Computed values

formula, space group, method, result, observed
C10H9CuN2O8, P-1, r2SCAN+rVV10 shifted to the HSE06 gap, refractive index n (λ → ∞) 1.86; ε_∞ 3.46; index of refraction at 589 nm 1.96; long-wavelength birefringence 0.453; birefringence (λ = 589 nm) 0.579; direct optical absorption onset E_onset at 1 μm⁻¹ 2.86 eV, -
Er2WO6, P2/c, r2SCAN shifted to the HSE06 gap, refractive index n (λ → ∞) 2.11; ε_∞ 4.45; index of refraction at 589 nm 2.16; long-wavelength birefringence 0.093; birefringence (λ = 589 nm) 0.108; Abbe number 30, -
Na₂CeMnS₄, Imma, r2SCAN shifted to the HSE06 gap, refractive index n (λ → ∞) 2.51; ε_∞ 6.31; index of refraction at 589 nm 2.49; long-wavelength birefringence 0.175; birefringence (λ = 589 nm) 0.367; direct optical absorption onset E_onset at 1 μm⁻¹ 1.49 eV, -
MgCoP2O7, P-1, r2SCAN+U shifted to the HSE06 gap, refractive index n (λ → ∞) 1.66; ε_∞ 2.76; index of refraction at 589 nm 1.68; long-wavelength birefringence 0.033; birefringence (λ = 589 nm) 0.035; Abbe number 69, -
CaAl₂Si₂O₇(OH)₂·H₂O, Pna2₁, r2SCAN shifted to the HSE06 gap, refractive index n (λ → ∞) 1.64; ε_∞ 2.70; index of refraction at 589 nm 1.66; long-wavelength birefringence 0.026; birefringence (λ = 589 nm) 0.027; Abbe number 83, "CaAl2Si2O7(OH)2(H2O) (lawsonite, Cmcm): size of the birefringence 0.019 (at 589 nm)"
Rb2TcBr6, Fm-3m, r2SCAN+rVV10 shifted to the HSE06 gap, refractive index n (λ → ∞) 2.06; ε_∞ 4.23; index of refraction at 589 nm 2.21; direct optical absorption onset E_onset at 1 μm⁻¹ 2.92 eV; theoretical blueshift of the absorption onset from the bandgap 0.33 eV; direct optical absorption onset E_onset at 10 μm⁻¹ 3.00 eV, -
Hf₂V₂O₈(SO₄), Cc, r2SCAN shifted to the HSE06 gap, refractive index n (λ → ∞) 1.82; ε_∞ 3.31; index of refraction at 589 nm 1.87; long-wavelength birefringence 0.029; birefringence (λ = 589 nm) 0.033; Abbe number 25, -
Mn(CO₃)₂ (manganese(IV) carbonate), R3̄, r2SCAN+U+rVV10 shifted to the HSE06 gap, refractive index n (λ → ∞) 2.17; ε_∞ 4.70; index of refraction at 589 nm 2.34; long-wavelength birefringence 0.479; birefringence (λ = 589 nm) 0.583; Abbe number 7.3, -
Cs₂LiCo(CN)₆, Fm3̄m, r2SCAN shifted to the HSE06 gap, refractive index n (λ → ∞) 1.65; ε_∞ 2.72; index of refraction at 589 nm 1.67; Abbe number 52; direct optical absorption onset E_onset at 1 μm⁻¹ 6.94 eV; theoretical blueshift of the absorption onset from the bandgap 0.17 eV, -
KBi₃O₄Br₂, Amm2, r2SCAN shifted to the HSE06 gap with spin–orbit coupling, refractive index n (λ → ∞) 2.23; ε_∞ 4.98; index of refraction at 589 nm 2.34; long-wavelength birefringence 0.181; birefringence (λ = 589 nm) 0.217; Abbe number 14, -
AgInSnSe₄, I4̄, r2SCAN+rVV10 shifted to the HSE06 gap, refractive index n (λ → ∞) 2.77; ε_∞ 7.66; index of refraction at 589 nm 3.16; long-wavelength birefringence 0.024; birefringence (λ = 589 nm) 0.025; direct optical absorption onset E_onset at 1 μm⁻¹ 1.60 eV, -
Pb₃Si₂O₇, R3̄c, r2SCAN shifted to the HSE06 gap, refractive index n (λ → ∞) 1.98; ε_∞ 3.90; index of refraction at 589 nm 2.03; long-wavelength birefringence 0.008; birefringence (λ = 589 nm) 0.010; Abbe number 24, "refractive index 2.07 (barysilite, at 589 nm, in the basal plane)"
SrPuO₂(SeO₃)₂, P1̄, r2SCAN shifted to the HSE06 gap, refractive index n (λ → ∞) 1.88; ε_∞ 3.53; index of refraction at 589 nm 1.95; long-wavelength birefringence 0.099; birefringence (λ = 589 nm) 0.128; direct optical absorption onset E_onset at 1 μm⁻¹ 2.65 eV, -
C₈H₄B₂S₆, P2₁/c, r2SCAN+rVV10 shifted to the HSE06 gap, refractive index n (λ → ∞) 2.07; ε_∞ 4.29; index of refraction at 589 nm 2.19; long-wavelength birefringence 0.608; birefringence (λ = 589 nm) 0.756; Abbe number 9.7, -
CsAg₂BrCl₂, P2₁/m, r2SCAN+rVV10 shifted to the HSE06 gap, refractive index n (λ → ∞) 1.87; ε_∞ 3.51; index of refraction at 589 nm 1.92; long-wavelength birefringence 0.022; birefringence (λ = 589 nm) 0.032; Abbe number 23, -
BiSbO₄ (bismuth antimonate), P2₁/c, r2SCAN shifted to the HSE06 gap, refractive index n (λ → ∞) 2.23; ε_∞ 4.98; index of refraction at 589 nm 2.32; long-wavelength birefringence 0.175; birefringence (λ = 589 nm) 0.182; Abbe number 17, -